crystal & system & functional & remark & ¹⁷O quadrupole coupling constant (C_Q) [MHz] \\
\hline
low-density a-InGaZnO₄ (ρ = 5.53 g/cm³) & O atom (bonded to 3 In and 1 Zn; to 3 In without the defect; 3.64 Å from the defect) at interstitial H (charge +1; as a hydroxyl; nearest metals Zn at 2.6 Å, In at 2.7 Å, In at 2.8 Å, Ga at 3.2 Å and Ga at 3.2 Å) & HSE06 on r²SCAN geometries & such values missed their lab check; a learned potential made the glass; includes a lasting rearrangement of the glass & 2.03 \\